DFT results

At the DFT (PBEsol) level, the (10-10) surface of Mg6Pt2Ag (P-3m1) (8.0 Å film) shows an E_vac − E_F of 3.85 eV.

At the r2SCAN meta-GGA level, a (010) film of Ti2GaGe3 (about 11 Å thick (on the ordered crystal's own axes), with Hf for the outermost Ti) shows an E_vac − E_F of 4.57 eV.

At the r2SCAN+SOC level, the (11-20) surface of Ti2TaCu6 (P6/mmm) (10.9 Å film) shows an E_vac − E_F of 4.88 eV.

At the DFT (PBEsol) level, the (100) surface of intermetallic YAg2GaAl (P4/nmm) (t_film = 8.3 Å) shows an E_vac − E_F of 4.13 eV.